Calculated properties

Q: What does SevenNet-l3i5 (machine-learned potential) give for monoclinic Li4NiPtSe4 in Cm?
A: The bulk modulus is 37 GPa.

Task: estimate the PET-MAD-S 1.6+D3(BJ) (machine-learned potential) result for rhombohedral Po3Bi2 in R-3m.
Answer: bulk modulus 39 GPa

Q: What does BEEF-vdW give for tetragonal Lu2ScInN in P4/mmm?
A: The bulk modulus is 96 GPa.

Task: estimate the PET-MAD-S 1.6 (machine-learned potential) result for tetragonal Ba2Zn2AsSbF2 in P4mm.
Answer: bulk modulus 48 GPa

Task: estimate the DFT (PBEsol) result for tetragonal YIn2AlN4 in P4/mmm.
Answer: bulk modulus 182 GPa

Task: estimate the DFT (PBEsol) result for tetragonal Mg2TiPb in P4/mmm (at the lattice parameters of Mg2TiHg).
Answer: bulk modulus 89 GPa

Q: What does PET-OMat-S (machine-learned potential) give for In6Te2S in C2/m?
A: The bulk modulus is 18 GPa.

Q: What does PET-OMat-S (machine-learned potential) give for tetragonal FePt2Cd in P4/mmm?
A: The bulk modulus is 154 GPa.